First-principles data

2H-molybdenum(IV) telluride (space group P6$_{3}$/mmc, no. 194), Ni$_{\mathrm{Mo}}$, under the most favourable growth conditions for the dopant, Δμ_Ni = -0.14 eV and Δμ_Mo = -0.33 eV relative to the elemental phases | r²SCAN+rVV10 with HSE06 band edges (remark: not converged with the cell's size; not checked against measurements) | E$_{form}$ at the VBM (q = +2) 1.27 eV
hydroxylated monoclinic ZrO2(-111), with 4.5 bridging OH per nm², ordered monolayer of the aminosilane C10H17NSi (O-H* + R-SiMe2(NMe2) → O-SiMe2R* + HNMe2, R = phenyl), 2.25 molecules per nm², 1 per cell | rev-vdW-DF2 | average number of bonds anchoring the adsorbate to the surface 1 per molecule | Si(molecule)–O(surface) bond length 1.67 angstrom
cyclo[C(CH$_{3}$)(NCH$_{3}$)N(CH$_{3}$)SiH$_{2}$]* → cyclo[C(CH$_{3}$)(NCH$_{3}$)N(CH$_{3}$)SiH]* + H* on the Ni/Si-terminated NiSi(010) surface (axes b < a < c) | rev-vdW-DF2 (remark: this method missed its lab check; a bond is so stretched that an adsorbate may be little more than its pieces; no saddle, as the path falls straight to the products) | ΔE$_{max}$ of the proposed path vs. adsorbed reactant 0.02 eV
H_i in the interfacial region of Si$_{3}$N$_{4}$ on Si(001), 0.4 Å deep in the amorphous Si$_{3}$N$_{4}$ measured from interface #1, number of bonds: 1 to N for charge +1 e, 1 to Si for charge -1 e | HSE06 hybrid DFT (remark: one site in one model) | net magnetic moment (spin only) in charge state -1 0.00 μB | d(H–Si), shortest bond of the H atom, q = -1 1.517 angstrom | Q(H) from IAO analysis, charge state -1 -0.22 e